crystal & case & method & remark & activation energy with respect to the adsorbed reactant [eV] & apparent activation energy (TS relative to the separated reactants) [eV] & barrier for the back reaction of the adsorbed products [eV] & overall reaction barrier, maximum energy rise from any state to a subsequent state, including product desorption [eV] \\
\hline
α-cristobalite SiO2(101) with 4.9 single silanols per nm² & reaction Hf-O-H* + Ti(OMe)4 → Hf-O-Ti(OMe)3* + MeOH (next cycle's ligand exchange; following O-H* + HfCl4 → O-HfCl3* + HCl and then O-HfCl3* + H2O → O-HfCl2(OH)* + HCl and then O-HfCl2(OH)* + H2O → O-HfCl(OH)2* + HCl and then O-HfCl(OH)2* + H2O → O-Hf(OH)3* + HCl; the grafted Hf is bonded to one O and one OH of the surface), 1.63 nm² cell & rev-vdW-DF2//r2SCAN+rVV10 & r2SCAN+rVV10 missed its lab check on barriers & 0.82 & -1.06 & 0.68 & 1.14 \\